[rev-vdW-DF2//r2SCAN+rVV10] CoCp(CO)2 adsorbed on β-Si3N4(0001) with 6.0 OH and 6.0 NH per nm², molecular adsorption, coverage 0.67 nm⁻² (remark: not checked against measurements; the surface is metastable, as it has a lower form): Ead (negative values indicate attraction to the surface) = -0.52 eV
[CCSD(T)//ωB97X-D3(BJ)] gas-phase negative ion formation via e⁻ + SiFCl2Br → SiFCl2⁻ + Br (remark: not checked against measurements): thermochemical threshold at 0 K = 1.24 eV